First-principles data

antiperovskite Co3CuN by DFT (r2SCAN) => mean vibrational wavenumber of the Co sublattice 211 1/cm, mean vibrational wavenumber of the Cu sublattice 151 1/cm, mean vibrational wavenumber of the N sublattice 633 1/cm